First-principles data

Within rev-vdW-DF2, CO on the (110) surface of molybdenum precovered with 5.3 carbon atoms per nm² (supercell area of 1.12 nm²) (remark: the surface itself rearranges; the layer has a lower arrangement that the search missed) is found to have a shortest C–Mo bond length between adsorbate and surface of 2.02 Å, a shortest O–Mo bond length between adsorbate and surface of 2.15 Å and a d(C–O) in the adsorbate of 1.31 Å.
C2H4 adsorbed on Mo/N-terminated β-Mo2N(001) was studied in rev-vdW-DF2, where its shortest C–Mo bond length between adsorbate and surface equals 2.27 Å, its shortest H–Mo bond length between adsorbate and surface equals 2.14 Å, its max. C-H bond length (adsorbate) equals 1.14 Å and its C–C bond length in the adsorbate equals 1.48 Å.